First-principles data

At the r2SCAN+rVV10 level, Bi2SnTe4 (R-3m, No. 166) shows a formation energy of -0.3 eV per atom. Experiment gives it a formation enthalpy of -170.5 kJ/mol (298 K, EMF).